Computed values

DFT (r2SCAN) run on L12 Al3Zr(111) with 7.8 O atoms per nm², deposited at random and annealed, mean of 2 samples, 116 Å² surface cell (remark: not checked against measurements; a wider cell would probably scatter more) finished: fraction of reflected electrons that keep their in-plane wavevector = 0.54, fraction of electrons reflected into another band = 0.23